Computed values

When rhombohedral S<sub>7</sub>Sn<sub>4</sub>Te [R3m, no. 160] is calculated with MACE-MPA-0 (machine-learned potential), the heat of formation is -0.33 eV/atom. When hexagonal Ge<sub>3</sub>Ti<sub>2</sub>V<sub>3</sub> [P6<sub>3</sub>/mcm, no. 193] is calculated with DFT (PBE) (remark: doubtful: it includes the strain energy of another functional's geometry), the heat of formation is -0.36 eV/atom. We ran PET-OMat-S (machine-learned potential) on Pd2Pt6GeSi7 [Pm] and found that its heat of formation is -0.62 eV/atom. When tetragonal Hg<sub>5</sub>Se<sub>4</sub>Te [I-4m2, no. 119] is calculated with r2SCAN+D4 (remark: doubtful: it includes the strain energy of another functional's geometry), the heat of formation is -0.21 eV/atom. When trigonal AuNiSn<sub>2</sub> [P-31m, no. 162] is calculated with DFT-LDA (remark: doubtful: it includes the strain energy of another functional's geometry), the heat of formation is -0.22 eV/atom. We ran DFT-LDA on cubic Pb<sub>2</sub>ZrTiO<sub>6</sub> (PZT 50/50) [Fm-3m, no. 225] (remark: doubtful: it includes the strain energy of another functional's geometry) and found that its heat of formation is -2.67 eV/atom. When MgPbS2 [R3m] is calculated with r2SCAN+rVV10, the heat of formation is -1.02 eV/atom. We ran DFT (PBE) on rhombohedral C<sub>3</sub>Fe<sub>17</sub>Ho<sub>2</sub> [R-3m, no. 166] and found that its heat of formation is -0.09 eV/atom.